DFT results

Formula & Space group & Method & Computed direct band gap [eV] \\
\hline
In3PTe3 & R3m, rhombohedral & HSE06 & 1.62 \\